Calculated properties

crystal	symmetry	system	functional	mean atomic volume [Å3/atom]
C2TaW	Pmm2	biaxially strained by +2% in the (001) plane	r²SCAN	11.3
AlIn3N4	Cm	-	PET-OMat-S (machine-learned potential)	14.6